At the PBEsol level, In8Pd3Ni (#221) shows an E_form of -0.35 eV/atom.
According to PET-OMAD-S (machine-learned potential), In5AlP5As (P3m1) has an E_form of -0.24 eV/atom.
According to LDA, CsH2I (Pmmn) has an E_form of -0.99 eV/atom.
According to LAK, WPtGe (P4/nmm) (remark: doubtful: it includes the strain energy of another functional's geometry) has an E_form of 0.13 eV/atom.
According to HSE06, AlYSi (#129) (remark: doubtful: it includes the strain energy of another functional's geometry) has an E_form of -0.56 eV/atom.
At the HSE06 level, CdPt4Ba (#216) shows an E_form of -0.57 eV/atom.
At the PET-OMat-S (machine-learned potential) level, In5Mg3Au4 (#215) shows an E_form of -0.37 eV/atom.
According to SevenNet-l3i5+D3(BJ) (machine-learned potential), LaYO2BrI (Imm2) has an E_form of -3.03 eV/atom.